Calculated properties

Compound & Space group & Case & Method & Remark & Result & lab value \\
\hline
zinc tetracyanidoborate & No. 164 & (0001)-oriented surface & r2SCAN+rVV10 & - & IP 10.08 eV & - \\
Sc3InS6 & C2/c & - & r²SCAN & - & ionisation energy of a hydrogen-like donor 39.8 meV; hydrogenic donor radius 8.6 Å; effective static dielectric constant seen by a point charge 20.4 & - \\
BaRhAl$_{4}$ & No. 51 & - & the RPA on formation and cohesion (on r2SCAN's orbitals) & - & RPA formation energy -0.57 eV/atom; E$_{coh}$ (RPA) 3.96 eV/atom & - \\
Ga3AlSb4 & P-43m & - & r²SCAN & - & total magnetic moment per atom 0.00 Bohr magnetons per atom & - \\
Mg$_{3}$Hg$_{12}$FeSe$_{16}$ & No. 217 & - & r2SCAN+rVV10 & the magnetic order is undecided & maximum local magnetic moment 3.33 Bohr magnetons; net magnetization 0.00 T; ferromagnetic stabilization energy relative to the lowest competing magnetic order -4 meV per magnetic atom & - \\
In$_{2}$AlP$_{3}$ & No. 119 & - & the study of doping limits (r2SCAN, against HSE06's band edges) & - & n-type doping limit below the conduction band minimum -0.31 eV; p-type Fermi-level pinning energy above the valence-band maximum -0.21 eV & - \\
CeMgN$_{2}$ & No. 166 & - & r²SCAN & - & bulk modulus B 140 GPa & - \\
ScIn$_{3}$S$_{6}$ & No. 146 & - & r2SCAN+rVV10 & - & formation energy per atom -1.10 eV/atom & - \\
CaPd$_{4}$Sb$_{2}$ & No. 136 & (211)-oriented surface & r²SCAN & - & vacuum work function 4.36 eV & - \\
Fe$_{6}$AlGe & No. 166 & (02$\bar{2}$1)-oriented surface & r²SCAN & - & vacuum work function 4.24 eV & - \\
CNGS (calcium niobium gallium silicate) & - & - & HSE06 & - & computed minimum direct band gap 5.51 eV; computed SOC-corrected band gap 5.40 eV; ρ 4.10 g cm⁻³; energy relative to the most stable decomposition products -2 meV atom⁻¹ & density = 4.15 g/cm³ (langasite type, single crystal, 298 K) \\
MgPd$_{5}$Bi & No. 123 & - & r²SCAN & - & formation energy per atom -0.39 eV/atom & - \\
Zr3CdC2 & P63/mmc & - & r²SCAN & - & total magnetic moment per atom 0.00 Bohr magnetons per atom & - \\
YZr$_{5}$N$_{6}$ & No. 12 & - & r²SCAN & - & elongation of the Wulff shape 1; flatness of the equilibrium crystal shape 1; Wulff-shape surface energy Σγ_hkl A$_{hkl}$/ΣA_hkl 1.501 J/m²; nanoparticle formation energy (size 5 nm) -1.765 eV/atom & - \\
Na$_{3}$Ba$_{7}$Pt$_{2}$ & No. 65 & - & r²SCAN & - & shear modulus G 8 GPa; E-modulus 21 GPa & - \\
β-yttrium(III) fluoride & - & nitrogen interstitial & the study of a defect (r2SCAN, against HSE06's band edges) & - & defect formation energy at mid-gap under the most favorable growth conditions 7.46 eV; ΔE$_{f}$ of the interstitial (E$_{F}$ at mid-gap, μ of the pure element) 6.43 eV & - \\
Ag$_{5}$SiO$_{4}$ & No. 58 & (101)-oriented surface & r²SCAN & - & surface energy 0.58 J/m² & - \\
YAuO$_{2}$ & No. 166 & - & RPA on RPBE's orbitals, for r2SCAN's lowest face & - & surface energy γ (RPA) 0.86 J/m² & - \\
K$_{2}$Nb$_{3}$F$_{9}$ & No. 2 & - & r²SCAN & - & total magnetic moment per atom 0.00 Bohr magnetons per atom & - \\
Ta$_{5}$VC$_{6}$ & No. 12 & - & r²SCAN & - & ρ 13.09 g cm⁻³; energy relative to the most stable decomposition products 19 meV atom⁻¹; cohesion energy 8.17 eV/atom; electronic DOS g(E$_{F}$) 0.30 per eV per atom & - \\
Ti6WRh5 & Cmmm & - & r²SCAN & - & volume per atom 14.8 A^3/atom & - \\
Sr3Ag4Al4 & Immm & - & r²SCAN & - & total magnetic moment per atom 0.00 Bohr magnetons per atom & - \\
ScSbS3 & Pnma & - & r2SCAN+D4 & - & ρ 3.79 g cm⁻³; energy relative to the most stable decomposition products 1 meV atom⁻¹ & - \\
Ga2Al2TiO8 & C2/m & - & r²SCAN & - & formation energy per atom -2.83 eV/atom & - \\